crystal; system; functional; remark; average adatom–adatom binding energy per atom of the cluster, isolated-adatom reference (positive = attractive) [eV]; dissociation energy for loss of one atom as an isolated adatom [eV]; ΔE per atom relative to bulk metal [eV]; per-atom atomization energy of the supported cluster, to free atoms and the bare surface [eV]; fragmentation energy, N → 2 + 2 atoms, both fragments adsorbed [eV]
a 4-atom W cluster on bare TiN(111), ending in Ti; lowest form found, unreacted with the surface; RPBE; "the same calculation in r2SCAN+rVV10 missed its lab check; the program warned about an electronic state; the slab's magnetism may be an artefact"; 1.20; 1.71; 1.37; 6.29; 1.57